Simulation summary

| crystal | symmetry | method | result |
|---|---|---|---|
| NbSe$_{2}$Br$_{2}$ | P$\bar{1}$ | r²SCAN+rVV10 | elastic constant (C45) 1.8 GPa; elastic constant (C46) 1.9 GPa; elastic constant (C56) 0.5 GPa |
| TiTa$_{2}$Nb$_{2}$ | C2/m | r²SCAN | elastic constant (C44) 41.0 GPa; elastic constant (C55) 50.1 GPa; elastic constant (C66) 31.3 GPa; elastic constant (C15) -0.9 GPa; elastic constant (C25) -5.1 GPa; elastic constant (C35) -5.7 GPa |